formula & space group & case & method & smallest-magnitude principal value of the ¹⁷O hyperfine tensor [MHz] & ¹⁷O principal hyperfine coupling constant (middle by magnitude) [MHz] & ¹⁷O HFC principal value A_ii (greatest in magnitude) [MHz] & core spin-polarisation contribution to A_iso(¹⁷O) [MHz] \\
\hline
monoclinic ZrO2 & P21/c & Si on Zr's site next to a vacancy of O, charge -1, spin 1/2, on the O site with 3 Zr at a mean 2.09 Å, about C1 symmetry, nucleus: O with 3 Zr at 2.06 to 2.12 Å, 2.89 Å from the atom with the most spin & DFT-HSE06 & -28.4 & -28.5 & -38.1 & 2.02 \\